Simulation summary

stannite Cu2CdSnSe4 (space group I-42m) / r2SCAN+rVV10 / theoretical density: 5.79 g/cm3 / energy above the lowest-energy combination of other phases: 9 meV atom⁻¹ / atomisation energy per atom: 3.42 eV per atom / density of states at the Fermi level: 0.00 per eV per atom; vs experimental value: density = 5.77 g/cm³ (tetragonal)
orthorhombic Hg2BeTe3 (space group Cmc21) / evGW0 / calculated energy band gap: 1.34 eV
Sr2GdRuO6 (space group P21/c) / r2SCAN / theoretical density: 6.30 g/cm3 / energy above the lowest-energy combination of other phases: -15 meV atom⁻¹ / atomisation energy per atom: 5.78 eV per atom
monoclinic SrZnAl (space group C2/m) / r2SCAN / volume: 24.4 A^3/atom
orthorhombic Na2AgAlP2 (space group Ibam) / r2SCAN / high-frequency dielectric constant ε∞ (r2SCAN): 7.56
triclinic Sr15Ni16ZrO48 (space group P1) / r2SCAN+U / G: 38 GPa / elastic modulus (E): 100 GPa
ZrGaAl2 (space group I4/mmm) / r2SCAN / bulk elastic modulus: 111 GPa
tetragonal SrCu2O2 (space group I41/amd) / r2SCAN / elongation of the equilibrium crystal shape: 1.08 / flatness of the Wulff polyhedron: 1 / dominant facet family's share of the equilibrium crystal shape (ECS) area: 56 % / weighted surface energy γ̄ (Wulff shape): 0.82 J m⁻² / energy of formation of a 5 nm nanocrystal: -1.424 eV per atom / sphericity of the equilibrium crystal shape: 0.90
Al2Te2Se (space group Cc) / r2SCAN+rVV10 / bulk elastic modulus: 30 GPa
orthorhombic SrCa3Si4 (space group Pmm2) / r2SCAN / volume: 24.7 A^3/atom
orthorhombic MgZn2S3 (space group Cmc21), interstitial fluorine / r2SCAN, against HSE06's band edges / energy of the defect's acceptor level (E_VBM = 0): 1.14 eV / depth of the deepest CTL from the closest band edge: 1.14 eV
hexagonal Y5Sb3 (space group P63/mcm) / PBEsol / volume: 26.6 A^3/atom
InAsTe3 (space group Cm), (001) surface / r2SCAN / γ_surf: 0.08 J m⁻²
rhombohedral LaGaO3, neutral lanthanum monovacancy, La-rich conditions / r2SCAN / formation energy: 13.42 eV
hexagonal Hf9Mo4Si (space group P63/mmc), (10-10) slab / r2SCAN / γ_surf: 2.18 J m⁻²
spinel MgIn2S4 / HSE06 / calculated smallest valence-to-conduction band separation at the same k-point: 2.75 eV